Simulation summary

When titanium monoaluminide in P-6m2 (-3% biaxial (0001) strain at constant perpendicular cell length) is calculated with GGA-PBEsol, the electronic density of states near the Fermi level (within about 0.2 eV) is 1.073 states/eV per atom, the average vF is 3.249 10⁵ m/s and the average in-plane normal stress (+ tensile, − compressive) is -8.739 GPa.
When antiperovskite Co3SnC in Pm-3m (no spin) is calculated with GGA-PBEsol, the electronic density of states near the Fermi level (within about 0.2 eV) is 1.185 states/eV per atom and the E − E(FM start) is 11.86 meV per Co atom.
We ran r²SCAN on B2 ZrRh and found that its electronic density of states near the Fermi level (within about 0.2 eV) is 0.878 states/eV per atom and its average vF is 5.711 10⁵ m/s.
We ran TPSS on MoAg in Cmmm (remark: doubtful: it relaxed to a cell whose proportions differ from the given one's by over 8%) and found that its electronic density of states near the Fermi level (within about 0.2 eV) is 0.708 states/eV per atom and its average vF is 5.668 10⁵ m/s.
When PbSi3C2Ge2 in Cmm2 (ε = -3% along [001], all other strain components zero) is calculated with r²SCAN, the electronic density of states near the Fermi level (within about 0.2 eV) is 0.244 states/eV per atom, the E_strain is 7.968 meV atom⁻¹ and the uniaxial stress (+ tensile, − compressive) is -5.219 GPa.
When RuCuGa2 in P4/mmm (at 6 GPa) is calculated with DFT-LDA, the electronic density of states near the Fermi level (within about 0.2 eV) is 0.297 states/eV per atom and the average vF is 6.594 10⁵ m/s.
When NbTa3Si4 in Pmm2 is calculated with DFT-LDA, the electronic density of states near the Fermi level (within about 0.2 eV) is 0.346 states/eV per atom.
We ran GGA-PBE on RuNiSi4 in P4/mmm and found that its electronic density of states near the Fermi level (within about 0.2 eV) is 0.354 states/eV per atom.
We ran WC on WMo in C2/m and found that its electronic density of states near the Fermi level (within about 0.2 eV) is 0.540 states/eV per atom.
When CaTiCd4Sb4 in P2/m (+2.4% uniaxial strain along [010]) is calculated with DFT-LDA, the electronic density of states near the Fermi level (within about 0.2 eV) is 0.529 states/eV per atom, the spin polarisation of the electronic states near the Fermi level is 57.54 % and the largest single-site spin moment (m_max) is 0.993 μB.
When C15 ZrMo2 in Fd-3m is calculated with LAK, the electronic density of states near the Fermi level (within about 0.2 eV) is 0.494 states/eV per atom.
We ran r²SCAN on TaWC2 in P4/mmm and found that its electronic density of states near the Fermi level (within about 0.2 eV) is 0.382 states/eV per atom and its average vF is 8.797 10⁵ m/s.
We ran DFT-LDA on In3GaAsBi3 in Pmm2 (fixed In3GaAsSb3 cell) (remark: doubtful) and found that its electronic density of states near the Fermi level (within about 0.2 eV) is 0.105 states/eV per atom.
We ran DFT-LDA on ordered Sn0.25Ge0.75 in P3m1 and found that its electronic density of states near the Fermi level (within about 0.2 eV) is 0.090 states/eV per atom.
When Mo2GaC MAX phase is calculated with r²SCAN+rVV10, the electronic density of states near the Fermi level (within about 0.2 eV) is 0.536 states/eV per atom.
We ran GGA-PBE on Ti2NbCN2 in P3m1 and found that its electronic density of states near the Fermi level (within about 0.2 eV) is 0.376 states/eV per atom.
When PtIrGeSi in Pmn2_1 (ε = +2% along [010], all other strain components zero) is calculated with r²SCAN+rVV10, the electronic density of states near the Fermi level (within about 0.2 eV) is 0.147 states/eV per atom.
When CoNi3Ge4 in Pm is calculated with GGA-PBE, the electronic density of states near the Fermi level (within about 0.2 eV) is 0.329 states/eV per atom.
We ran GGA-PBEsol on Ga4N3As in Pmm2 and found that its electronic density of states near the Fermi level (within about 0.2 eV) is 0.092 states/eV per atom.
We ran DFT-LDA on Au2PdIn in P4/mmm (-1% (001) biaxial strain) and found that its electronic density of states near the Fermi level (within about 0.2 eV) is 0.404 states/eV per atom, its average vF is 7.369 10⁵ m/s and its average in-plane normal stress (+ tensile, − compressive) is -0.645 GPa.
When ordered In0.5Al0.5P0.5Sb0.5 in P3m1 is calculated with GGA-PBE, the electronic density of states near the Fermi level (within about 0.2 eV) is 0.082 states/eV per atom.
When L10 VIr in P4/mmm (-0.75% biaxial strain in the (001) plane) is calculated with GGA-PBE, the electronic density of states near the Fermi level (within about 0.2 eV) is 1.100 states/eV per atom, the average vF is 4.400 10⁵ m/s, the E_strain is 2.039 meV atom⁻¹ and the average in-plane normal stress (+ tensile, − compressive) is -3.258 GPa.
We ran r²SCAN+D3(BJ) on tricopper germanide in P-6m2 and found that its electronic density of states near the Fermi level (within about 0.2 eV) is 0.295 states/eV per atom.
We ran GGA-PBEsol on ordered In0.5Ga0.5Te in P4/mmm and found that its electronic density of states near the Fermi level (within about 0.2 eV) is 0.433 states/eV per atom.
When WVO4 in Cmmm (-0.5% (010) biaxial strain) is calculated with GGA-PBE, the electronic density of states near the Fermi level (within about 0.2 eV) is 0.447 states/eV per atom, the spin polarisation of the electronic states near the Fermi level is 56.54 %, the largest single-site spin moment (m_max) is 1.657 μB, the E_strain is 1.107 meV atom⁻¹ and the average in-plane normal stress (+ tensile, − compressive) is -2.918 GPa.
We ran DFT-LDA on MnCoB2 in Pmn21 and found that its electronic density of states near the Fermi level (within about 0.2 eV) is 0.585 states/eV per atom, its spin polarisation of the electronic states near the Fermi level is -39.76 % and its largest single-site spin moment (m_max) is 1.574 μB.
We ran GGA-PBE on NbZr2O6 in Immm and found that its electronic density of states near the Fermi level (within about 0.2 eV) is 0.658 states/eV per atom.
When divanadium pentoxide in I4/mmm (P = 4 GPa) is calculated with GGA-PBEsol, the electronic density of states near the Fermi level (within about 0.2 eV) is 0.292 states/eV per atom.
When TiCoNiSi6 in P3m1 (+2% uniaxial strain along [11-20]) is calculated with DFT-LDA, the electronic density of states near the Fermi level (within about 0.2 eV) is 0.274 states/eV per atom.
When TiTaRu2 in P2/m is calculated with GGA-PBE, the electronic density of states near the Fermi level (within about 0.2 eV) is 0.882 states/eV per atom and the average vF is 4.711 10⁵ m/s.
We ran GGA-PBE on Mg7Sn in P-6m2 and found that its electronic density of states near the Fermi level (within about 0.2 eV) is 0.458 states/eV per atom.
We ran DFT-LDA on Ti2Ru4PtAl3 in R3m (ε_[0001] = +1.5%, uniaxial) and found that its electronic density of states near the Fermi level (within about 0.2 eV) is 0.348 states/eV per atom, its E_strain is 2.730 meV atom⁻¹ and its uniaxial stress (+ tensile, − compressive) is 4.241 GPa.